[strained cells' levels (r2SCAN, without spin-orbit coupling)] kesterite Cu2ZnSiS4, temperature: 300, bands: hse06, carriers: holes, doping: 19: deformation potential constant for holes = 0.9 eV